DFT results

hexagonal FeB [P6̄m2] was studied in PBEsol, where its wavenumber of the lowest-lying optical phonon at the Brillouin zone centre (negative if imaginary) equals 581.1 cm^-1.

Within r2SCAN+D4, tetragonal Sr₂CaSbBr₃ [P4/mmm] is found to have an effective mass of electrons of 0.41 m_e.

monoclinic As₂SSe₂ [C2/m] was studied in LDA, where its E_f equals -0.15 eV atom⁻¹.

γ-SrRh₂As₂ was studied in PBEsol, where its N(E) within ~0.2 eV of EF equals 0.635 states/eV per atom, its GH equals 34.51 GPa, its VRH-averaged elastic modulus E equals 91.36 GPa, its C11 equals 159.5 GPa, its C12 equals 68.87 GPa and its C13 equals 67.00 GPa.

monoclinic Pb₅SnS₂Te₄ [Pm] (-1.2% (100) biaxial strain) was studied in PBEsol, where its theoretical electronic band gap equals 0.20 eV.

trigonal SrMgAu₂Ga₂ [P3̄m1] was studied in PET-OMAD-S (machine-learned potential), where its compression modulus equals 64 GPa.

tetragonal CdAs₂ [I4₁22] (ε_[110] = -1.6%, uniaxial) was studied in r2SCAN, where its atomic volume equals 25.2 Å3/atom.

cubic Cu₄SnBi [F4̄3m] was studied in PET-MAD-S 1.6 (machine-learned potential), where its atomic volume equals 16.2 Å3/atom.

Within PBEsol, tetragonal NaAcPH [P4/nmm] is found to have a C13 of 46.90 GPa, a C33 of 47.83 GPa, a C44 of 41.70 GPa, a Poisson's ratio from the Hill-averaged bulk and shear moduli of 0.281, a longitudinal wave velocity of the polycrystalline aggregate of 3.920 km s⁻¹ and a polycrystalline shear wave velocity of 2.163 km s⁻¹.

Ca2SnS3 [P-3m1] was studied in r2SCAN, where its E_f equals -1.74 eV atom⁻¹.

LaRhTe [F-43m] (on the lattice of ScRhTe) was studied in OFR2, where its theoretical electronic band gap equals 0.92 eV.

Within r2SCAN, 9R perovskite BaSiO₃ (under uniaxial strain of -4.5% in the [11̄00] direction, other dimensions fixed) is found to have an E_strain of 23.21 meV per atom and a uniaxial stress (+ tensile, − compressive) of -14.76 GPa.